{"compound": "o-HfO2", "space_group": "Pca2_1, no. 29", "system": "Ti replacing Hf adjacent to Zr replacing Hf, charge -1, spin 1/2, about C1 symmetry, nucleus: Hf with 7 O at 2.05 to 2.29 Å, 3.37 Å from the atom with the most spin", "method": "HSE", "remark": "the electron may be partly the host's own", "atomic spin population (Voronoi partitioning) [electrons]": 0.001, "integrated d spin density inside the atomic PAW sphere [electrons]": 0.001}
{"compound": "zinc-blende SiC", "system": "Ga replacing Si, 3C polytype, charge 0, spin 1/2, about C3v symmetry, nucleus: Si with 4 C at 1.88 to 1.89 Å, 3.47 Å from the atom with the most spin, mean of 3 alike", "method": "DD-PBE0 on HSE06 geometries", "atomic spin population (Voronoi partitioning) [electrons]": -0.001}